Computed values

Compound & Case & Theory & Remark & Result \\
\hline
amorphous In-Zn mixed oxide with a molar In-to-Zn ratio of 1:1 & In atom (bonded to 6 O; 3.80 Å from the defect) at an O vacancy (charge +2; the missing O was bonded to 3 In and 1 Zn; nearest metals Zn at 2.1 Å, In at 2.2 Å, In at 2.5 Å, In at 2.7 Å and Zn at 3.4 Å) & r2SCAN & such values missed their lab check, which had only other elements; a learned potential made the glass & ¹¹⁵In NQCC (C_Q) 191 MHz; asymmetry ηQ of the quadrupole coupling tensor 0.12 \\
monoclinic (P21/c) Hf0.5Zr0.5O2 with Ge on 6.25% of the cation sites & clamped to the polar phase's (001) plane at 0% biaxial strain, in its own lowest orientation, one quasi-random Hf15Zr15Ge2O64 cell & r2SCAN & not checked against measurements & mean static relative permittivity at constant strain 19.5; clamped static out-of-plane κ for the long axis along the film normal and the 2-fold axis in the film plane 16.5; ⟨ε∞⟩ 4.71; smallest principal value of εr^S (static) 16.5; intermediate principal value of the clamped static dielectric tensor 20.9; maximum principal value of the clamped static dielectric tensor (constant strain) 21.2 \\